Computed values

Formula & System & Method & Remark & Effective formation energy for the stoichiometric composition of the bulk at 300 °C, relative to that bulk [eV] \\
\hline
Al adatom on Al/Cu-terminated D513 Cu2Al3(11-20) & unreconstructed & DFT-r2SCAN & not checked against measurements; this ideal face wouldn't be stable in equilibrium & -0.05 \\
surface Al vacancy on Al/Zr-terminated ZrAl(111) (CrB structure) & lowest-energy termination, no surface reconstruction & RPBE & not checked against measurements; uses lower magnetic states in which it wasn't relaxed & 0.73 \\